Calculations on the band of the antisymmetric Ti-N stretch of N bonded to Mo and five Ti (the lower in wavenumber of 2 such; one mode per cell) at the reacting site after the step MoO2Cl2 → MoO2Cl* + Cl* on clean TiN(100) (1.2 nm² supercell) with r2SCAN+rVV10 (remark: the product may have lower forms) yield a mean length of the bonds involved in the stretch of 2.139 Å and an axial component of the bond's Cartesian interatomic force constant of 2.9 eV/Å².